Simulation summary

When BaCu2P2 (I4/mmm) is calculated with PBEsol, the formation energy from the elements is -0.59 eV per atom.